Computed values

Compound & Space group & Case & Theory & Remark & Result \\
\hline
NiHg2S & R3m & - & DFT-r2SCAN & - & shear modulus G 8 GPa; elastic modulus 22 GPa \\
RbSiTe2 & Fmm2 & - & DFT-HSE06 & - & calculated lowest direct bandgap 2.40 eV; calculated E_g^SOC 2.19 eV \\
Zr2Ga3 & Fdd2 & N_i defect & DFT-r2SCAN & - & change in total cell magnetisation on addition of one nitrogen atom 0.00 Bohr magnetons \\
RbKLi2O2 & C2/m & - & r²SCAN+rVV10 & - & density 3.11 g/cm3; energy relative to competing phases 7 meV atom⁻¹; E_coh per atom 3.36 eV per atom \\
Ti2GaC MAX phase & P63/mmc & (0001) surface & DFT-r2SCAN & - & surface energy σ 2.28 J m⁻² \\
Co3AlSi5 & Imm2 & - & DFT-r2SCAN & - & spin polarization of the current (negative for minority spin) 0.00 %; minimum plasma frequency over all directions 5.02 eV; maximum plasma frequency over all directions 6.47 eV; resistivity × mean free path (ρλ) 9.3 10⁻¹⁶ Ω m²; best-axis resistivity scaling figure of merit ρ_0 × λ 7.6 10⁻¹⁶ Ω m²; ρλ figure of merit along the least favorable axis 12.1 10⁻¹⁶ Ω m² \\
Ni4Ta2O9 & P-3c1 & (0001) face & DFT-r2SCAN & - & surface energy σ 1.18 J m⁻² \\
NiAs-type vanadium monotelluride & - & (21-30) face & r²SCAN+rVV10 & - & surface energy σ 1.31 J m⁻² \\
Na3Lu4YAg2O10 & R-3m & He_i defect & DFT-r2SCAN & - & change in total cell magnetisation on addition of one helium atom 0.00 Bohr magnetons \\
Mg5Cd3Hf3SnO16 & P1 & - & r²SCAN+rVV10 & - & magnetic moment per atom 0.00 Bohr magnetons per atom \\
Ni4VW3O16 & P2 & element: O, temperature: 1200, vacancies: 2 & PET-OMat, by classical dynamics & an upper limit, from simulated cells that differ widely & log10 O self-diffusivity (or upper limit) in MD simulations with a universal machine-learned force field at T = 1200 K and 2% O-site vacancy concentration -7.93 cm²/s \\
SbB3O6 & P2_12_12_1 & - & r²SCAN+rVV10 & - & shear modulus G 15 GPa; elastic modulus 35 GPa \\